First-principles data

Crystal; Space group; Case; Functional; Nearest-neighbor As-Hf distance (charge state 0) [Å]; off-center distance of the As dopant, charge state 0 [Å]; Nearest-neighbor As-Hf distance (charge state -1) [Å]; off-center distance of the As dopant, charge state -1 [Å]
HfO2; Pca21; As on O's site, on the 4a site with 3 Hf + 1 O neighbours at a mean 2.21 Å; HSE06; 2.42; 0.46; 2.47; 0.52